Calculations on an ilmenite-type NiTiO<sub>3</sub>(11-20) slab (10.0 Å thick film) with r²SCAN+rVV10 (remark: not the ground state) yield an ionization potential (IP) of 6.63 eV.
With PBEsol, we obtain for a S1 Sb2 W1(010) slab [C2/m] (4.8 Å thick film) an ionization potential (IP) of 4.21 eV.
With PBEsol, we obtain for a Co1 Hf4 P1(101) slab [P4/mcc] (6.1 Å thick film) an ionization potential (IP) of 3.73 eV.
With vdW-DF-cx, we obtain for a Ba1 F6 Ti1(11-20) slab [R-3m] (3.7 Å thick film) an ionization potential (IP) of 8.67 eV.
With HSE06, we obtain for the (001) surface of Sc2Se3 [Fddd] (11.4 Å film) an ionization potential (IP) of 5.87 eV.
Calculations on an atomically thin sheet of In1 Sb1 Te3 [Pnma] (3L) with HISS yield an ionization potential (IP) of 5.43 eV.
Calculations on an atomically thin sheet of In2 S3 [Cmc2<sub>1</sub>] (2L) with LDA yield an ionization potential (IP) of 6.73 eV.
With rMS-RPBEl, we obtain for a Hg1 Sb2(110) slab [I4<sub>1</sub>/amd] (4.1 Å thick film) an ionization potential (IP) of 4.19 eV.